Computed values

Within PBEsol, BaMgCu2 (R-3m) is found to have a Debye temperature derived from elastic moduli of 207.6 K.

Cs3Rb2AuBiSb (R3m) was studied in HSE06, where its Debye temperature derived from elastic moduli equals 103.4 K.

Within PBEsol, Tl4ZrTe4 (C2/m) is found to have a Debye temperature derived from elastic moduli of 122.8 K.

Within SevenNet-l3i5 (machine-learned potential), AlGa5P2As4 (C2/m) is found to have a Debye temperature derived from elastic moduli of 272.7 K.

Within PBEsol, ZrPd2O6 (P-31m) is found to have a Debye temperature derived from elastic moduli of 544.7 K.

Within PBEsol, TiWGe2Si2 (F222) is found to have a Debye temperature derived from elastic moduli of 481.5 K.

Y3Zn2Ga (C2/m) was studied in PBEsol, where its Debye temperature derived from elastic moduli equals 302.9 K.

MgIrZn2 (I4/mmm) was studied in PBEsol, where its Debye temperature derived from elastic moduli equals 321.4 K.